[r2SCAN meta-GGA] cubic Y2O3 (Ia-3), Ge on Y's site next to interstitial H, charge +2, C1 symmetry, atom: the defect's H, with 1 O and 3 Y as neighbours: H...O separation to the closest acceptor toward which the O-H bond is directed = 1.79 Å, O···O distance to the nearest acceptor that the O–H bond points toward = 2.61 Å, O-H···O angle to the nearest acceptor that the O-H bond points toward = 139 degrees